Simulation summary

rev-vdW-DF2//r2SCAN+rVV10 predicts that the reaction Hf* + F* + HCOOH(g) → Hf(HCOO)* + HF(g) at a top Hf atom (originally bonded to 5 F and 1 O) on amorphous-phase HfO2, θ(F) = 6.7 nm⁻² (surface unit cell of 1.19 nm²) (remark: not checked against measurements; one patch of a glass that a learned potential made; the surface is metastable, as it has a lower form) has a reaction energy of the ligand uptake step of -0.11 eV.

rev-vdW-DF2//r2SCAN+rVV10 gives the reaction Al* + F* + H2(g) → AlH* + HF(g) at the added Al atom (originally bonded to 5 F) on α-AlF3(01-12) + 1 AlF3 (surface unit cell of 1.92 nm²) (remark: not checked against measurements) a reaction energy of the ligand uptake step of 1.61 eV.

RPBE//r2SCAN+rVV10 predicts that the reaction Al(C2H5)* + F* + C2H6(g) → Al(C2H5)2* + HF(g) at a top Al atom (originally bonded to 2 O and 2 F) on amorphous-phase Al2O3, θ(F) = 7.2 nm⁻² (surface unit cell of 1.11 nm²) (remark: not checked against measurements; a state may be metastable; one patch of a glass that a learned potential made; the surface is metastable, as it has a lower form) has a reaction energy of the ligand uptake step of 2.31 eV.